First-principles data

crystal  symmetry  functional  D(E) averaged from about 0.4 eV below to about 0.4 eV above E$_F$ [states/eV per atom]
ZrHfMo$_4$N$_6$  P$\bar{3}$m1  PBE  0.350
Ga$_4$Al$_3$N$_4$Sb$_3$  Cm  PBE+D4  0.169